DFT results

ScYAsTe (Cm)
functional: r²SCAN+D3(BJ)-ATM+SOC
remark: doubtful: it includes the strain energy of another functional's geometry
energy of mixing from Sc2AsTe and Y2AsTe in the R-3m structure: 16.89 meV/atom